When the band of the O-H stretch of hydrogen-bonded OH bonded to Hf and Si (one mode per cell) at the reacting site before the step O-HfBr3* + H2S → O-HfBr2(SH)* + HBr (earlier: HfBr4 binds at O-H and loses Br as HBr) on (101) surface of α-cristobalite SiO₂ with 4.9 Q³ silanols/nm² (1.6 nm² surface cell) is calculated with rev-vdW-DF2, the mean length of the stretching bonds is 0.991 Å.
We ran r²SCAN+rVV10 on the band of the Ga-O stretch of O bonded to Ga and Mo (mixed with the Mo-O stretch of O bonded to Ga and Mo; one mode per cell) at the reacting site before the step O-H* + O-MoO2Cl* → (O)2MoO2* + HCl (earlier: MoO2Cl2 binds at O-H and loses Cl as HCl) on OH-terminated amorphous InGaZnO₄ (6.9 OH nm⁻²) (1.2 nm² surface cell) (remark: one small patch, and a learned potential made the glass) and found that its mean length of the stretching bonds is 1.831 Å and its Cartesian force constant between the bond's two atoms (along the bond) is 12.2 eV/Å².
We ran rev-vdW-DF2 on the band of the symmetric N-H stretch of NH2 bonded to Si (the lower in wavenumber of 2 such; one mode per cell) at the reacting site after the step N-H* + SiMe3(NMe2) → N-SiMe3* + HNMe2 on NH₂/NH-terminated amorphous Si₃N₄ (4.3 NH₂/nm², 4.3 NH/nm²) (1.2 nm² surface cell) (remark: one small patch, and a learned potential made the glass; the product may have lower forms) and found that its mean length of the stretching bonds is 1.025 Å.